Calculated properties

Within r²SCAN+rVV10 on r²SCAN geometries, the recoil ejection of H from the surface of HF-modified H:Si(100)-(2×1) (2.5 added HF/nm², originally one H per dimer atom) (momentum imparted along the outward normal to H lying 0.31 Å below the uppermost atom and held to the surface by 1 H-Si bond, 1.18 nm² surface cell at 0 K) (remark: the same calculation in r2SCAN missed its lab check on differences between elements' cohesive energies) is found to have a frozen-atom removal energy (to take neutral H far away with every atom frozen) of 3.53 eV.
The recoil ejection of HfCl from the surface of surface-chlorinated monoclinic HfO2(-111), Cl coverage 2.3 terminal + 6.9 bridging per nm² (Hf at z_top − 2.30 Å (z_top = highest atom), HfCl kicked as one unit along the outward normal, bonded to the surface via 5 Hf-O and 1 Hf-Cl, A = 1.31 nm², T = 0 K) was studied in r2SCAN (remark: not checked against measurements), where its frozen-atom removal energy (to take neutral HfCl far away with every atom frozen) equals 19.43 eV.
Within r2SCAN, the recoil ejection of AlCl from the surface of Cl-modified Al(110) (4.4 Cl nm⁻² added to the bare surface) (kick along the outward normal to the group fragment of 1 Al and 1 Cl as a whole with ligands that it shared with its neighbours, which has 7 Al-Al, 1 Al-Cl and 1 Cl-Al bonds to the surface and whose Al lies 2.12 Å below the highest atom, 0.90 nm² cell at 0 K) (remark: this method missed its lab check on differences between elements' cohesive energies) is found to have a frozen-atom removal energy (to take neutral fragment of 1 Al and 1 Cl far away with every atom frozen) of 2.87 eV.
Within PBEsol on r²SCAN geometries, the recoil ejection of F from the surface of TiN(111), with a full layer of F in the places of the next N (T = 0 K, cell area A = 0.93 nm², outward recoil ⊥ surface, F bound to 3 substrate Ti atoms, height −0.02 Å relative to the topmost atom) (remark: not checked against measurements) is found to have a frozen-atom removal energy (to take neutral F far away with every atom frozen) of 6.65 eV.
The recoil ejection of MoF from the surface of F-modified Mo(110) (7.2 F nm⁻² added to the bare surface) (outward-normal kick to the whole MoF group incl. shared ligands, 10 Mo-Mo, 1 Mo-F and 2 F-Mo bonds to the surface, Mo 1.40 Å below the highest atom, 0.84 nm² cell, 0 K) was studied in r2SCAN (remark: this method missed its lab check on differences between elements' cohesive energies), where its frozen-atom removal energy (to take neutral MoF far away with every atom frozen) equals 8.63 eV.
The recoil ejection of SiO2 from the surface of Si0.5Ge0.5(100)-(2×1), with one H on each dimer atom, then modified (added O: 3.3 per nm²) (kick along the outward normal to the group SiO2 as a whole with ligands that it shared with its neighbours, which has 1 Si-Ge, 1 Si-O and 2 O-Si bonds to the surface and whose Si lies 2.69 Å below the highest atom, 1.22 nm² cell at 0 K) was studied in HSE06 on r²SCAN geometries (remark: not checked against measurements), where its frozen-atom removal energy (to take neutral SiO2 far away with every atom frozen) equals 13.66 eV.